crystal	symmetry	system	method	remark	result
rock-salt HfC	Fm-3m	+2% biaxial strain in the (111) plane	DFT (PBEsol)	-	density of states within about 0.2 eV of the Fermi level 0.148 states/eV per atom; energy relative to the unstrained cell 15.95 meV/atom; mean in-plane stress, positive in tension 10.17 GPa
V4Nb	R-3m	at 12 GPa	PET-OMAD-S (machine-learned potential)	without LO-TO splitting	highest zone-center phonon frequency 261 cm-1
tetragonal Al₃NiCo₂	P4/mmm, No. 123	-	PBEsol+SOC	-	density of states within about 0.2 eV of the Fermi level 0.600 states/eV per atom
tetragonal Al₂InP₂As	I4̄m2, No. 119	-3% biaxial strain in the (110) plane	DFT (PBEsol)	-	volume 22.1 Å³/atom
L12 Mn₃Ge	-	+1.2% uniaxial strain along [001]	CHGNet 0.3.0 (machine-learned potential)	-	lowest optical phonon at the zone centre (negative if imaginary) -85.74 cm⁻¹
monoclinic Hg₃MgSeTe₂S	Pm, No. 6	-	PET-OMat-S (machine-learned potential)	-	bulk modulus 37 GPa
rhombohedral Zn₃Cd₂SSe₄	R3m, No. 160	-4.5% biaxial strain in the (11-20) plane	PET-OMat-S+D3(BJ) (machine-learned potential)	without LO-TO splitting	highest zone-center phonon frequency 334 cm-1
tetragonal Cd₂AsI	I4̄2d, No. 122	at 2 GPa	DFT (r2SCAN)	without LO-TO splitting	highest zone-center phonon frequency 259 cm-1
VMoP2	Pmc21	-	DFT (PBEsol)	-	phonon-limited resistivity at 300 K 51.8 μΩ cm
rhombohedral PbSrTe₂	R3̄m, No. 166	-	hybrid DFT (HSE06)	-	calculated smallest direct gap 2.139 eV
trigonal Ta₂CsNaS₄	P3̄m1, No. 164	-	DFT-LDA	-	calculated band gap 0.00 eV
Au2ZnSnSTe3	Cm	-	DFT (r2SCAN)	without LO-TO splitting	highest zone-center phonon frequency 265 cm-1